ZrTi$_3$O$_8$ (#3) by PBEsol+U -> theoretical E$_g$ 3.06 eV